Calculated properties

Crystal  Symmetry  Functional  Mean atomic volume [Å^3/atom]
monoclinic Br4I2K2Re  C2/m  r2SCAN+rVV10  33.4